First-principles data

formula, functional, remark, "formation energy E_f with respect to gaseous HCl, SiH4 and H2 [eV]"
Mo(111) with adsorbed SiCl3, r2SCAN+rVV10//rev-vdW-DF2, "the same calculation in rev-vdW-DF2 missed its lab check; some starts fell apart, so it may be short-lived", -5.37